{"formula": "cubic gallium phosphide", "case": "N-on-P substitution paired with H in an interstitial position, charge 0, spin 1/2, about C3v symmetry, nucleus: P with 4 Ga at 2.35 to 2.36 Å, 5.81 Å from the atom with the most spin, mean of 3 alike", "xc": "PBEsol on HSE06 geometries", "site spin magnetisation (Voronoi-cell integration) [electrons]": 0.020}
{"formula": "single tin adatom at an A-type step, with its square microfacet, on Hf(0001)", "xc": "transition-state theory on RPBE with PBEsol's prefactor", "remark": "the same calculation in r2SCAN+rVV10 missed its lab check on barriers; the slab's magnetism may be an artefact", "jump rate per path over the step edge to the lower terrace at 25 °C [s⁻¹]": 0.00019, "jump rate per path over the step edge to the lower terrace at 100 °C [s⁻¹]": 0.30, "jump rate per path over the step edge to the lower terrace at 250 °C [s⁻¹]": 1400, "jump rate per path over the step edge to the lower terrace at 400 °C [s⁻¹]": 140000}
{"formula": "zinc-blende boron phosphide", "case": "Rh-on-B substitution", "xc": "r2SCAN with HSE06 band edges", "remark": "less sure for a partly filled d or f shell; not converged with the cell's size", "(+/0) charge transition level above the VBM [eV]": 0.98, "(+/0) charge transition level below the CBM [eV]": 0.98}
{"formula": "interstitial Rh atom in a-SiOₓ (x = 1.5)", "case": "defect charge 0, ensemble average over cells", "xc": "r2SCAN meta-GGA", "remark": "not checked against measurements; the glass is a bond-switching model", "energy barrier to migrate 10 Å from the most stable site [eV]": 2.22}
{"formula": "hydroxyl-covered β-Ga2O3(010) slab with 5.8 terminal and 5.8 bridging OH per nm² of surface", "case": "surface O atom (bonded to H and Ga, and to Ti of the adsorbate; 0.4 Å below the adsorbate-free surface's top heavy atom; one of 2 alike) beside the adsorbed product of the step O-H* + Ti(OiPr)4 → O-Ti(OiPr)3* + iPrOH, adsorption density 0.73 nm⁻²", "xc": "r2SCAN ΔSCF on r2SCAN+rVV10 geometries", "remark": "its lab check passed, but had no case like this; the product may have lower forms", "O 1s BE (vs. E_vac of the adsorbate-free surface, one-point calibration to experiment) [eV]": 537.13, "O 1s CLS relative to the substrate component [eV]": 1.39, "initial-state part of BE(O 1s) − BE(substrate O 1s) [eV]": 0.65, "final-state relaxation term in BE(O 1s) − BE(substrate O 1s) [eV]": 0.74}
{"formula": "4H-silicon carbide", "case": "Si on the C site paired with O in an interstitial position, C(k) site, total magnetization 1 μ_B (q = +3) and 0 μ_B (q = +2)", "xc": "r2SCAN meta-GGA", "remark": "one charge is never the lowest (negative U); one charge would lose its carrier to a band; such values missed their lab check", "emission bandwidth at 0 K for electron capture by a center of charge +3 [eV]": 0.40}
{"formula": "a-In–Ga–Zn–O with cation ratio In:Ga:Zn = 1:1:2", "case": "O atom (bonded to 2 Ga and 1 Zn; 3.86 Å from the defect) at an O vacancy (charge +2; the missing O was bonded to 4 Zn; nearest metals Zn at 2.2 Å, Zn at 2.5 Å, Zn at 2.6 Å, Ga at 3.3 Å and Ga at 3.6 Å)", "xc": "HSE06 on r2SCAN geometries", "remark": "such values missed their lab check; a learned potential made the glass", "C_Q (e²qQ/h) of ¹⁷O [MHz]": 5.67}
{"formula": "amorphous Al2O3 on monolayer MoS2", "case": "S atom (bonded to 3 Mo at 2.35 to 2.36 Å; 3.1 Å from the defect's centre; 1.5 Å into the monolayer MoS2 from the other interface) at an S vacancy (charge +1; spin moment 1 μB; 1.6 Å into the monolayer MoS2 from the interface) in a stack", "xc": "HSE06 on HSE06+D3(BJ) geometries", "remark": "one small model of the interface", "ground-state S partial charge from intrinsic atomic orbitals [e]": -0.16}
{"formula": "gas-phase reaction CH3CH2NCH2 → CH2NCH2 + CH3", "xc": "a collision-limit estimate on PBE0-D3(BJ) with Lindemann falloff", "remark": "not checked against measurements", "log10 of the upper-bound rate coefficient in s⁻¹ (300 °C, 100 Pa N2 buffer gas)": -10.1}
{"formula": "monoclinic hafnium oxide", "sg": "P2_1/c", "case": "Sr-on-Hf substitution paired with a Ti-on-Hf substitution, charge -1, spin 1/2, about C1 symmetry, nucleus: Hf with 7 O at 2.02 to 2.30 Å, 2.13 Å from the atom with the most spin", "xc": "DD-PBE0 on HSE06 geometries", "remark": "this charge is never the stable one", "site spin magnetisation (Voronoi-cell integration) [electrons]": -0.002}
{"formula": "ZrO2 (polar orthorhombic Pca2₁) doped with Tb on 18.8% of the cation sublattice and charge-balanced by vacancies on 4.69% of O sites", "case": "fully relaxed, one Zr26Tb6O61 special quasirandom structure (SQS), single-domain, x_1 along the long axis and x_3 along P, with P referenced to fluorite", "xc": "r2SCAN meta-GGA", "remark": "not checked against measurements; the polar phase is strongly distorted; a more distorted form of the stress-free polar phase is lower", "C11 [GPa]": 297, "C22 [GPa]": 366, "C33 [GPa]": 365, "C23 [GPa]": 127, "C13 [GPa]": 95, "C12 [GPa]": 121}
{"formula": "the gas-phase protolysis MoI4 + CH3OH → Mo(CH3O)I3 + HI", "xc": "transition-state theory with Eckart tunneling on ωB97M-V//ωB97X-D3(BJ)", "remark": "this method missed its lab check on rates", "log10 of the reaction efficiency k/k_coll at 100 °C in the high-pressure limit": -7.9, "log10 of the reaction efficiency k/k_coll at 200 °C in the high-pressure limit": -7.2, "log10 of the reaction efficiency k/k_coll at 300 °C in the high-pressure limit": -6.7, "log10 of the reaction efficiency k/k_coll at 400 °C in the high-pressure limit": -6.3}